Calculated properties

With transition-state theory on HSE06-D3(BJ)//r2SCAN+rVV10, we obtain for the reaction O-H* + Hf(NO3)4 → O-Hf(NO3)3* + HNO3 at a full inhibitor layer of (dimethylamino)trimethylsilane (bound by SiMe3(NMe2) + H* → SiC3H9* + C2H7N; 2.5 per nm²), less one molecule per cell, on a-HfO₂ with an OH site density of 6.7 sites/nm² (in-plane cell area 1.19 nm², pressure of the gas 10 Pa) (remark: not checked against measurements; from a constrained structure, not a true saddle; one patch of a glass that a learned potential made; the true top may be higher; with estimated vibrations) an Arrhenius activation energy for reaction from the adsorbed state (250 °C) of 1.43 eV, a log10 of the forward rate constant from the adsorbed state (s⁻¹) at 250 °C of 0.1 and a log10 of the reactive sticking coefficient at 250 °C of -2.6. With transition-state theory on r2SCAN+rVV10, we obtain for the reaction HfCl4 → HfCl3* + Cl* at a full inhibitor layer of bis(dimethylamino)dimethylsilane (bound by SiMe2(NMe2)2 → SiC4H12N* + C2H6N*; 1.3 per nm²) on distorted cubic TaN(100), bare (in-plane cell area 1.54 nm², pressure of the gas 10 Pa) (remark: not checked against measurements; its electronic state is in doubt; the ideal slab's distortion is peculiar to this cell; with estimated vibrations) a log10 of the first-order pre-exponential factor for reaction of the adsorbed species in s⁻¹ at 250 °C of 13.1 and a log10 of the forward rate constant from the adsorbed state (s⁻¹) at 250 °C of 3.9. With HSE06-D3(BJ)//r2SCAN+rVV10, we obtain for the reaction [C6H5O]* + HfCl4 → Cl* + [C6H5O]HfCl3 at a full inhibitor layer of phenol (bound by phenol → C6H5O* + H*; 1.7 per nm²), less one molecule per cell, on amorphous Si3N4 with 4.3 NH2 and 4.3 NH per nm² (1.16 nm² cell) (remark: not checked against measurements; its edge-sharing tetrahedra may be unusually reactive; one patch of a glass that a learned potential made; the slab has a lower form) an adsorbed-product state energy with respect to the isolated reactants of -1.19 eV and a reaction energy from the separated reactants to the separated products of 0.30 eV. Calculations on MoF6 adsorbed on bare WC(0001), ending in W (0.88 nm² cell) with RPBE//r2SCAN+rVV10 (remark: not checked against measurements) yield an adsorption energy for molecular (undissociated) adsorption, negative if favorable of -1.35 eV. With HSE06-D3(BJ)//r2SCAN+rVV10, we obtain for the reaction O-H* + MoF6 → O-MoF5* + HF on hydroxylated rutile SnO₂(110), with 4.7 terminal OH and 4.7 bridging OH per nm² (1.29 nm² surface unit cell) (remark: r2SCAN+rVV10 missed its lab check on barriers; a lower path may exist; a proton moves first, over the path's highest saddle; other bonds change too; sensitive to the slab's thickness) a transition-state energy (relative to the separated reactants, after a proton's move) of -1.08 eV. Calculations on the reaction C2H5S* + H2 → C2H6S + H* at a full inhibitor layer of diethyl sulfide (bound by Et2S → C2H5S* + C2H5*; 2.5 per nm²) on clean ruthenium (0001) surface (in-plane cell area 1.57 nm², pressure of the gas 10 Pa) with transition-state theory on optB88-vdW//r2SCAN+rVV10 (remark: r2SCAN+rVV10 missed its lab check on layers' densities and losses; a bond of the adsorbed molecule is much longer than in the gas; the reference surface relaxed to a lower form) yield an Arrhenius activation energy for reaction from the adsorbed state (250 °C) of 1.15 eV and a log10 of the forward rate constant from the adsorbed state (s⁻¹) at 250 °C of 1.3. Calculations on the reaction MoCl5 → MoCl5* (between the inhibitors) at a full inhibitor layer of (dimethylamino)trimethylsilane (bound by SiMe3(NMe2) → SiC5H14N* + ½ H2; 1.9 per nm²) on bare Ir(111) (1.59 nm² cell, gas at 10 Pa) with transition-state theory on r2SCAN+rVV10 (remark: not checked against measurements; from a constrained structure, not a true saddle; the adsorbed precursor is ionized, so this holds only at about one per cell; the inhibitors move aside, over an unknown barrier; the top may be a constrained point on the way into the layer; the top may be too high; with estimated vibrations) yield a log10 of the first-order pre-exponential factor for reaction of the adsorbed species in s⁻¹ at 400 °C of 11.4 and a log10 of the forward turnover frequency in s⁻¹ at 400 °C, neglecting the reverse reaction of 4.1. With transition-state theory on optB88-vdW//r2SCAN+rVV10, we obtain for the reaction MoCl5 → MoCl4* + Cl* at a full inhibitor layer of butanethiol (bound by BuSH → C4H9S* + ½ H2; 5.0 per nm²) on molybdenum (110) surface with an ordered (2×1) oxygen adlayer in three-fold hollows at half-monolayer coverage (in-plane cell area 1.82 nm², pressure of the gas 10 Pa) (remark: not checked against measurements; each molecule is taken to wait as the bound ion; from a constrained structure, not a true saddle; includes a rearrangement of the surface; the adsorbed precursor is ionized, so this holds only at about one per cell; the product can fall back, so it assumes a further step that takes 1 s; with estimated vibrations) a log10 of the site-normalized net reaction rate in s⁻¹ at 250 °C, with competing channels neglected of -16.7, a log10 of the site-normalized net reaction rate in s⁻¹ at 400 °C, with competing channels neglected of -12.4 and a log10 of the site-normalized net reaction rate in s⁻¹ at 550 °C, with competing channels neglected of -10.7. Calculations on dichlorodimethylsilane adsorbed on bare Cu(111) (0.88 nm² cell) with r2SCAN+rVV10 yield a shortest Cl–Cu distance between the molecule and the surface (Cl in the molecule, Cu in the surface) of 3.00 Å and a Bader net charge of the adsorbate of -0.02 e. With HSE06-D3(BJ)//r2SCAN+rVV10, we obtain for the reaction [C5H4N]H* + HfCl4 → [C5H4N]HfCl3* + HCl at a full inhibitor layer of pyridine (bound by pyridine → C5H4N* + H*; 2.0 per nm²) on a-MoO₃ with 4.1 OH/nm² (Mo native oxide model) (1.46 nm² surface unit cell) (remark: not checked against measurements; from a constrained structure, not a true saddle; one patch of a glass that a learned potential made) a ΔETS (vs. separated reactants) of 0.72 eV. With optB88-vdW//r2SCAN+rVV10, we obtain for the reaction Ge2H6 → GeH2(GeH3)* + H* (opening one of the surface's Si-Si bonds) on (110)-oriented silicon terminated with one hydrogen per topmost surface atom (1.25 nm² surface unit cell) (remark: r2SCAN+rVV10 missed its lab check on barriers; a higher saddle may lie on the way; other bonds change too) an Ea from the adsorbed state of 2.32 eV and a ΔETS (vs. separated reactants) of 1.96 eV. With transition-state theory on r2SCAN+rVV10, we obtain for the reaction MoOF3* + H2 → MoHF3(OH)* on amorphous WO3 with 4.1 OH per nm² (a model of tungsten's native oxide), carrying the product of O-H* + MoOF4 → O-MoOF3* + HF (1.46 nm² cell, gas at 10 Pa) (remark: not checked against measurements; from a constrained structure, not a true saddle; one patch of a glass that a learned potential made; the precursor's own reaction is doubtful; the product can fall back, so it assumes a further step that takes 1 s; with estimated vibrations) a log10 of the site-normalized net reaction rate in s⁻¹ at 150 °C, with competing channels neglected of -22.0, a log10 of the site-normalized net reaction rate in s⁻¹ at 250 °C, with competing channels neglected of -20.0, a log10 of the site-normalized net reaction rate in s⁻¹ at 350 °C, with competing channels neglected of -18.6 and a log10 of the site-normalized net reaction rate in s⁻¹ at 450 °C, with competing channels neglected of -17.6.